Computed values

formula; space group; system; method; remark; result
Mg2NbRh4In; P4/mmm, tetragonal; neutral V_Nb, simulation box of 32 atoms; r²SCAN; -; "average displacement of first-nearest-neighbor atoms away from the defect site 0.067 Å; largest displacement of a host atom 0.097 Å"
FeNiZn2; P4mm; neutral Ni-on-Zn antisite (next to 4 Fe and 8 Zn), 32-atom cell; GGA-PBEsol; -; "average displacement of first-nearest-neighbor atoms away from the defect site -0.041 Å; largest displacement of a host atom 0.063 Å"
Ti2CN; P-1, triclinic; neutral V_C (site 1 of 2), simulation box of 24 atoms; r²SCAN; -; "average displacement of first-nearest-neighbor atoms away from the defect site 0.074 Å; largest displacement of a host atom 0.090 Å"
Sc9HfAl2; P4/mmm, tetragonal; neutral V_Sc (site 1 of 4), simulation box of 24 atoms; r²SCAN; -; "average displacement of first-nearest-neighbor atoms away from the defect site -0.038 Å; largest displacement of a host atom 0.656 Å"
Nb5MoC3N3; P3m1, trigonal; neutral V_N (site 1 of 3), simulation box of 48 atoms; r²SCAN; -; "average displacement of first-nearest-neighbor atoms away from the defect site 0.002 Å; largest displacement of a host atom 0.050 Å"
Ba2Au; I4/mmm, tetragonal; neutral V_Ba, simulation box of 27 atoms; r²SCAN; -; "average displacement of first-nearest-neighbor atoms away from the defect site -0.041 Å; largest displacement of a host atom 1.002 Å"
CdZn3S3Te; P3m1, trigonal; neutral V_Zn (site 4 of 6), simulation box of 48 atoms; r²SCAN; -; "average displacement of first-nearest-neighbor atoms away from the defect site 0.064 Å; largest displacement of a host atom 0.163 Å"
YIrZn; Cmcm, orthorhombic; neutral Y_Zn, simulation box of 36 atoms; r²SCAN; -; "average displacement of first-nearest-neighbor atoms away from the defect site 0.112 Å; largest displacement of a host atom 0.126 Å"
Cd3Zn2S4Te; Imm2, orthorhombic; neutral Te_Zn (next to 4 S), simulation box of 30 atoms; r²SCAN; -; "average displacement of first-nearest-neighbor atoms away from the defect site 0.350 Å; largest displacement of a host atom 0.475 Å"
FeCoGaSi; F-43m; neutral Ga-on-Fe antisite, 32-atom cell; r²SCAN; doubtful; "average displacement of first-nearest-neighbor atoms away from the defect site 0.106 Å; largest displacement of a host atom 0.136 Å"
WAl3; Pmm2, orthorhombic; neutral V_Al (site 1 of 3), simulation box of 32 atoms; r²SCAN; -; "average displacement of first-nearest-neighbor atoms away from the defect site -0.043 Å; largest displacement of a host atom 0.098 Å"
Al6P2As3Sb; Pmm2, orthorhombic; neutral V_Al (site 2 of 6), simulation box of 24 atoms; GGA-PBEsol; -; "average displacement of first-nearest-neighbor atoms away from the defect site -0.141 Å; largest displacement of a host atom 0.200 Å"
InGa3N4; R3m, rhombohedral; neutral In_Ga (site 2 of 3), simulation box of 32 atoms; HSE; -; "average displacement of first-nearest-neighbor atoms away from the defect site 0.133 Å; largest displacement of a host atom 0.183 Å"
YRhAu2; I4/mmm, tetragonal; neutral Au_Rh, simulation box of 36 atoms; r²SCAN; -; "average displacement of first-nearest-neighbor atoms away from the defect site 0.043 Å; largest displacement of a host atom 0.101 Å"
AlPO4; Cmcm; neutral P vacancy, 48-atom cell; r²SCAN; -; "average displacement of first-nearest-neighbor atoms away from the defect site 0.050 Å; largest displacement of a host atom 0.239 Å"
ZrTiN2; P4mm, tetragonal; neutral V_N (site 4 of 6), simulation box of 48 atoms; r²SCAN; -; "average displacement of first-nearest-neighbor atoms away from the defect site 0.036 Å; largest displacement of a host atom 0.108 Å"
WTi2C2Si; P3m1, trigonal; neutral Si_W (3-fold site), simulation box of 48 atoms; r²SCAN; -; "average displacement of first-nearest-neighbor atoms away from the defect site -0.177 Å; largest displacement of a host atom 0.506 Å"
WPtNi2; I-4m2, tetragonal; neutral Ni_Pt, simulation box of 36 atoms; r²SCAN; -; "average displacement of first-nearest-neighbor atoms away from the defect site -0.052 Å; largest displacement of a host atom 0.064 Å"
Sc5ZrSb6; C2/m, monoclinic; neutral V_Sc (site 3 of 3), simulation box of 48 atoms; r²SCAN; -; "average displacement of first-nearest-neighbor atoms away from the defect site -0.042 Å; largest displacement of a host atom 0.050 Å"
La4Rh3; I-43d, cubic; neutral La_Rh, simulation box of 28 atoms; r²SCAN; -; "average displacement of first-nearest-neighbor atoms away from the defect site 0.268 Å; largest displacement of a host atom 1.516 Å"
aluminum chloride; R-3, rhombohedral; neutral V_Cl, simulation box of 32 atoms; r2SCAN+D3(BJ); -; "average displacement of first-nearest-neighbor atoms away from the defect site -0.030 Å; largest displacement of a host atom 0.208 Å"
Cs2LiBi; Cmcm, orthorhombic; neutral V_Li, simulation box of 32 atoms; r²SCAN; -; "average displacement of first-nearest-neighbor atoms away from the defect site 0.126 Å; largest displacement of a host atom 0.129 Å"
indium arsenate; Cmcm, orthorhombic; neutral V_As, simulation box of 36 atoms; r²SCAN; -; "average displacement of first-nearest-neighbor atoms away from the defect site -0.430 Å; largest displacement of a host atom 1.725 Å"
B6N3P2As; P3m1, trigonal; neutral N_P (site 2 of 2), simulation box of 48 atoms; r²SCAN; -; "average displacement of first-nearest-neighbor atoms away from the defect site -0.204 Å; largest displacement of a host atom 0.228 Å"
Sb6S2Te7; P-1, triclinic; neutral V_Sb (next to 2 S and 4 Te), simulation box of 30 atoms; rVV10; -; "average displacement of first-nearest-neighbor atoms away from the defect site 0.061 Å; largest displacement of a host atom 0.238 Å"
HfZr2Rh2NiAl3; Cm, monoclinic; neutral V_Rh, simulation box of 27 atoms; r²SCAN; -; "average displacement of first-nearest-neighbor atoms away from the defect site -0.010 Å; largest displacement of a host atom 0.078 Å"
Nb5W2; I4/mmm, tetragonal; neutral V_W, simulation box of 35 atoms; r²SCAN; doubtful: the result may have an error that comes from the set-up or the analysis; average displacement of first-nearest-neighbor atoms away from the defect site -0.021 Å
Sn6Ge3Si; Cm, monoclinic; neutral V_Sn (site 2 of 6), simulation box of 30 atoms; r²SCAN; -; "average displacement of first-nearest-neighbor atoms away from the defect site -0.504 Å; largest displacement of a host atom 0.597 Å"
MgPtPdGe; F-43m, cubic; neutral V_Ge, simulation box of 32 atoms; r²SCAN; -; "average displacement of first-nearest-neighbor atoms away from the defect site 0.128 Å; largest displacement of a host atom 0.143 Å"
CsAu3S2; P-3m1; neutral Au-on-S antisite, 36-atom cell; r²SCAN; -; "average displacement of first-nearest-neighbor atoms away from the defect site -0.241 Å; largest displacement of a host atom 0.353 Å"
W3MoS2Se6; P-6m2, hexagonal; neutral V_Se (site 2 of 3), simulation box of 36 atoms; r2SCAN+rVV10; -; "average displacement of first-nearest-neighbor atoms away from the defect site -0.061 Å; largest displacement of a host atom 0.065 Å"
PtPd3Au2; P4/mmm; neutral Pd-on-Au antisite, 24-atom cell; r²SCAN; -; "average displacement of first-nearest-neighbor atoms away from the defect site -0.012 Å; largest displacement of a host atom 0.022 Å"